DFT results

* amorphous InGaZnO4 (cooled at 3 K/ps), O atom (bonded to 2 In and 2 Zn; 3.27 Å from the defect) at an O vacancy (charge +2; the missing O was bonded to 2 Ga and 2 Zn; nearest metals Ga at 2.1 Å, Zn at 2.2 Å, Zn at 2.3 Å, Ga at 2.4 Å and In at 3.4 Å): HSE06 on r2SCAN geometries (remark: such values missed their lab check; a learned potential made the glass; the sign means little, as η is near 1) quadrupole coupling C_Q of ¹⁷O 1.93 MHz
* non-crystalline In-Zn oxide of metal composition In:Zn = 1:1, O atom (bonded to 3 In and 1 Zn; 2.62 Å from the defect) at interstitial H (charge -1; as H on metal; nearest metals Zn at 1.6 Å, In at 1.9 Å, Zn at 2.2 Å, In at 3.2 Å and In at 3.2 Å): LAK on r2SCAN geometries (remark: such values missed their lab check; a learned potential made the glass; usually not the lowest form at this charge) quadrupole coupling C_Q of ¹⁷O 2.45 MHz
* non-crystalline In-Zn oxide of metal composition In:Zn = 5:1, O atom (bonded to 4 In; 3.96 Å from the defect) at two interstitial H from a split H2 (charge 0; as one H on metal and a hydroxyl; the metals nearest to either H are In at 1.8 Å, Zn at 2.3 Å, In at 2.6 Å, In at 2.8 Å and In at 3.2 Å): LAK on r2SCAN geometries (remark: such values missed their lab check; a learned potential made the glass) quadrupole coupling C_Q of ¹⁷O 1.66 MHz
* non-crystalline Ga-Zn oxide of metal composition Ga:Zn = 2:1, O atom (bonded to 2 Ga and 1 Zn at 1.80 to 1.91 Å), pristine, quenched model 4: r2SCAN (remark: such values missed their lab check; a learned potential made the glass) quadrupole coupling C_Q of ¹⁷O 4.66 MHz, field-gradient asymmetry η 0.86